ZrCu2RbKTe4 in P2 / SG4 / hole mass (harmonic mean over directions) 0.590 m_e